Simulation summary

We ran PET-MAD-S 1.6 (machine-learned potential) on a neutral vacant titanium site (next to 10 Pd and 2 Ti) in Ti3Pd5 [Ibam] (Pd-rich limit, 32-atom supercell) and found that its defect formation enthalpy ΔH_f is 0.73 eV.
We ran DFT (LDA) on neutral magnesium on the cobalt site in Mg2CoH5 [P4/nmm] (relative to the pure elements, supercell of 32 atoms) (remark: doubtful: it includes the strain energy of another functional's geometry) and found that its defect formation enthalpy ΔH_f is 4.00 eV.
When neutral hydrogen at an interstitial site in ReSSe [I-4m2] (relative to the pure elements, supercell of 24 atoms) is calculated with DFT-r2SCAN, the defect formation enthalpy ΔH_f is 1.27 eV.
When a neutral vacant selenium site (site 1 of 2) in Zn6SSe2Te3 [Pm] (relative to the pure elements, supercell of 24 atoms) is calculated with DFT-PBEsol, the defect formation enthalpy ΔH_f is 3.35 eV.